Calculated properties

| formula | symmetry | system | method | remark | highest phonon wavenumber at q = 0 (without LO–TO splitting) [cm⁻¹] |
|---|---|---|---|---|---|
| orthorhombic Cd₂SbTaAs₄ | Pmm2 | - | GGA-PBEsol | without LO-TO splitting | 267 |
| trigonal Zn₂PBr | P3m1 | - | PBE+D3(BJ) | without LO-TO splitting | 353 |
| cubic cesium calcium hydride | Pm-3m | biaxially strained by +2% in the (111) plane, cell otherwise fixed | r2SCAN+D4 | without LO-TO splitting | 966 |
| cubic NiV₂ | Fm-3m | - | GGA-PBE | without LO-TO splitting | 229 |
| trigonal Cd₂Hg₂S₃Se | P3m1 | ε_biax = -2% in the (10-10) plane | GGA-PBE | without LO-TO splitting | 278 |
| tetragonal InAl₂P₂As | I-4m2 | - | GGA-PBEsol | without LO-TO splitting | 418 |
| orthorhombic CuInSSe | Pmm2 | - | r²SCAN | without LO-TO splitting | 282 |
| tetragonal Na₄AsBr | I4/mmm | biaxially strained by -3% in the (001) plane, cell otherwise fixed | vdW-DF-C09 | without LO-TO splitting | 255 |